Computed values

Compound & Symmetry & Functional & Bulk modulus [GPa] \\
\hline
Mg₄SnSiO₈ & F4̄3m & rigid-ion Morse (force field) & 149 \\
YScIn₂N₄ & R3m & DFT-PBEsol & 183 \\
Ga₃NPAs & P3m1 & DFT-PBE & 82 \\
ScIn₂AlO₆ & R3 & MACE-MPA-0+D3(BJ) (machine-learned potential) & 176 \\
Sn2GeSi3N8 & R3m & PET-MAD-S 1.6 (machine-learned potential) & 237 \\
LaB₂O₄Br & P1̄ & MACE-MPA-0 (machine-learned potential) & 66 \\
ordered Zn₀.₂₅Cd₀.₇₅O & P4̄3m & WC & 119 \\
HgInGaTe₄ & I4̄ & DFT-PBEsol & 30 \\
Pb₄SnSe₅ & I4/mmm & PET-MAD-S 1.6 (machine-learned potential) & 48 \\
TiTaSiGe & Pmn21 & PET-OMat-S (machine-learned potential) & 140 \\
As3P & R-3m & DFT (LDA) & 63 \\
ordered Hf₀.₅Zr₀.₅N & P6̄m2 & SevenNet-l3i5 (machine-learned potential) & 268 \\